PET-OMAD-S (machine-learned potential) gives a CaAlSiN3(100) slab (space group #4) (14.7 Å slab) a surface energy per unit area of 1.5 J/m^2.